Simulation summary

1. diamond cubic Si, Zr interstitial (Zr_i), charge +2, spin 1, about C3v symmetry, nucleus: Si with 4 Si at 2.35 to 2.53 Å and 1 Zr at 2.79 Å, 2.79 Å from the atom with the most spin, mean of 3 alike: r²SCAN on HSE06 geometries Voronoi spin population of the atom 0.079 electrons